We ran r2SCAN with HSE06 band edges on Gd on Sr's site in Sr2SnO4 (Cmce) (in the growth that favours it most) and found that its formation energy for E_F in the middle of the band gap is -0.16 eV.

When MnV5W4 (P4/mmm) is calculated with DFT (r2SCAN), the Curie transition temperature is 1280 K.

When Ag2I4MoO14 (C2/c) (r2SCAN-optimized structure) is calculated with G0W0 from r2SCAN, plus r2SCAN's shift by spin-orbit coupling, the theoretical band gap E_g is 3.92 eV.

When AuCu (C2/m) is calculated with DFT (r2SCAN), the EFG tensor eigenvalue V_zz for Au is 6.15 ×10²¹ V/m² and the quadrupole asymmetry parameter for gold is 0.54.

We ran r2SCAN with HSE06 band edges on a W-on-Ta substitution (W_Ta) in LuTaO4 (lutetium tantalate) (I41/a) (in the growth limit that most favours this defect) and found that its defect formation energy ΔH_D,q (q = +1, E_F = E_V) is -3.49 eV, its defect formation energy ΔH_D,q (q = 0, E_F = E_V) is 0.60 eV and its defect formation energy ΔH_D,q (q = -1, E_F = E_V) is 5.27 eV.

When B2KO6Sb (Cc) (for T = 300 K) is calculated with DFT (r2SCAN), the lattice thermal conductivity along the a axis is 2.3 W/(m·K), the κ_ph ∥ b is 2.2 W/(m·K) and the κ_L,c is 3.8 W/(m·K).

When KHoS2(10-14) (R-3m) on a tin monosulfide (100) (Pnma) substrate is calculated with r2SCAN+rVV10 with HSE06 band edges (remark: 4f levels left out; this method missed its lab check), the conduction band offset (KHoS2 relative to SnS) is 0.66 eV.

We ran r2SCAN+rVV10 and r2SCAN on ordered Hg0.5Cd0.5S (Pna21) and found that its polaronic hole mass is 1.2 m_0.

When BBaGeIr2 (I4mm) is calculated with DFT (r2SCAN), the abs(C_Q) for Ir is 536 MHz and the position of the highest-frequency peak in the iridium NQR spectrum is 277 MHz.

When NbNiTe5 (Cmcm) is calculated with r2SCAN + spin-orbit coupling (remark: The undoped crystal's own electrons and holes change the coefficient by 10 μV/K or more up to 10²¹ per cm³ at 300 K, up to 10²¹ at 600 K and up to 10²¹ at 900 K, and the second set's often at heavier doping and lower temperature too. Those values, of which some even have their sign reversed, hang on the overlap, and on giving electrons and holes the same relaxation time. r2SCAN can close a real gap. HSE06 gives these bands no gap), the S_c (undoped, 300 K) is -11 μV K⁻¹, the S_c (undoped, 600 K) is -21 μV K⁻¹ and the S_c (undoped, 900 K) is -35 μV K⁻¹.

When La6NiAs2 (P-62m) is calculated with r2SCAN+rVV10, the abs(C_Q) for As is 16.9 MHz and the position of the highest-frequency peak in the arsenic NQR spectrum is 8.58 MHz.

When an Al monovacancy next to a Sr-on-La substitution (V_Al–Sr_La) in rhombohedral lanthanum aluminate is calculated with DFT (r2SCAN) (remark: the host may rearrange around Sr_La–v_Al(0); a level of Sr_La–v_Al may be missing), the metastable (0/−) level relative to the valence band maximum is 0.58 eV.

We ran HSE06 + spin-orbit coupling on electrons in Li2Nb4O11 (C2/c) and found that its highest power factor normalised by the relaxation time at 900 K is 27 ×10¹⁰ W/(m K² s).

When ZrTaIr2 (Pmma) is calculated with DFT (r2SCAN), the EFG tensor eigenvalue V_zz for Ir is 14.3 ×10²¹ V/m², the quadrupole asymmetry parameter for iridium is 0.58, the abs(C_Q) for Ir is 283 MHz and the position of the highest-frequency peak in the iridium NQR spectrum is 149 MHz.

When tetragonal lanthanum oxyfluoride is calculated with GW (G0W0 from r2SCAN), the theoretical band gap E_g is 7.06 eV.

We ran DFT (r2SCAN) on Cr3Fe2Si2 (R3m) and found that its spin wave stiffness D is 1500 meV Å² and its exchange stiffness coefficient is 18 pJ/m.